Computed values

Formula & Symmetry & System & Functional & Remark & Result \\
\hline
(001)-oriented FePdNi$_{3}$ surface & #2 & 10.7 Å thick layer & HSE12s & - & work function φ 3.8 eV \\
B1 BaO & - & Cs-on-Ba substitution, 1/27 substitution & DFT-r2SCAN & - & a 5.553 Å; average bond length at the dopant site (6 nearest neighbors) 3.003 Å; ΔV/V (per-atom volumes) 0.464 % \\
Mo$_{3}$S$_{3}$SeTe$_{2}$ & #8 & sheet, number of layers: 2 & HSE12s & doubtful & VBM depth below vacuum 4.3 eV \\
CdGa$_{4}$P$_{4}$S & #8 & Ge-on-Ga substitution (site 2 of 4), 1/12 substitution & MACE-MPA-0 (machine-learned potential) & - & substitution energy 1.0 eV \\
SrPtAs$_{2}$ & #63 & - & DFT-r2SCAN & - & a 4.494 Å; lattice parameter b 16.75 Å; lattice parameter c 4.700 Å; density ρ 8.122 g/cc; avg. NN distance r$_{NN}$ 2.702 Å; avg. distance from As to its 3 NNs 2.564 Å \\
K2SrCd2O4 & C2/m & - & MACE-MPA-0 (machine-learned potential) & - & lowest optical phonon frequency at Γ (imaginary shown as negative) 68.83 1/cm \\
(11-20)-oriented ordered Cs$_{0.5}$Na$_{2.5}$Bi surface & #156 & 13.6 Å thick layer & DFT-HSE06 & - & VBM depth below vacuum 3.2 eV \\
Mg$_{2}$AgF$_{5}$ & #63 & neutral F-site vacancy (site 3 of 3), 48 atoms/cell & DFT-PBEsol & doubtful: the moment doesn't fit the electron count, so bands are partly filled on this k-mesh & calculated maximum bandgap in the neighbourhood of the Fermi energy 1.049 eV; calculated highest occupied to lowest unoccupied eigenvalue gap 0.000 eV \\
NbPt$_{3}$ & #139 & - & DFT-PBEsol & - & bulk modulus K 284 GPa \\
Cd$_{2}$Zn$_{2}$S$_{3}$Te & #6 & neutral S-site vacancy (site 1 of 3), 32 atoms/cell & DFT-r2SCAN & - & mean outward displacement of first-shell atoms from the defect site 0.016 Å; maximum host-atom displacement 0.740 Å \\
Ta2Nb2CN & P3m1 & - & HISS & - & calculated energy band gap 0.0 eV \\
TaCo$_{2}$ & #227 & W-on-Ta substitution, 1/8 substitution & DFT-PBEsol & doubtful & net magnetic moment of the simulation cell (spin only) 4.412 Bohr magnetons \\
(110)-oriented Fe$_{2}$Al surface & #139 & 10.1 Å thick layer & DFT-HSE06 & - & density of states within about 0.2 eV of the Fermi energy 0.268 states/eV per atom; spin polarization near the Fermi level -7.60 %; largest local magnetic moment (spin contribution) 3.074 Bohr magnetons \\
(010)-oriented Ba$_{2}$SrPd surface & #71 & 12.1 Å thick layer & DFT-r2SCAN & - & avg. NN distance r$_{NN}$ 3.063 Å; extent of the slab's atomic coordinates along the surface normal 9.339 Å; smallest interatomic separation 2.985 Å \\
CrIr$_{2}$Rh & #119 & - & PBEsol+DMFT & - & highest long-lived on-site d-electron moment in the paramagnetic (PM) phase 1.312 Bohr magnetons; largest instantaneous d-shell moment m$_{inst}$ 2.429 Bohr magnetons; quasiparticle mass renormalization 1.982 \\
YSc5SiSe3S2 & Cm & - & DFT-r2SCAN & - & avg. distance from Y to its 6 NNs 2.795 Å; avg. distance from Sc to its 6 NNs 2.718 Å \\